Computed values

Ba-In-Al compound Ba3In2Al3 (No. 194) by r²SCAN => ε′(633 nm) 1.1, imaginary part of the dielectric function at 633 nm 20
La2Ir5Ge3 (Ibam) by r²SCAN => ε′(633 nm) -1.2, imaginary part of the dielectric function at 633 nm 20
Ca-Pt-In compound Ca3PtIn5 (No. 189) by r²SCAN => ε′(633 nm) -4.2, imaginary part of the dielectric function at 633 nm 29
Y3Mg3CuAuZn (No. 174) by r²SCAN => ε′(633 nm) -11, imaginary part of the dielectric function at 633 nm 18
Ca6As3O2 (I4/mmm) by r²SCAN => ε′(633 nm) 4.2, imaginary part of the dielectric function at 633 nm 0.18
barium copper arsenide Ba2Cu6As5 (No. 139) by r²SCAN => ε′(633 nm) -0.91, imaginary part of the dielectric function at 633 nm 5.5
Ca3Bi2O (Cmcm) by r2SCAN+rVV10 => ε′(633 nm) 2.2, imaginary part of the dielectric function at 633 nm 0.93
Ir-Cu-Zn compound Ir2CuZn (No. 12) by r²SCAN => ε′(633 nm) -7.9, imaginary part of the dielectric function at 633 nm 33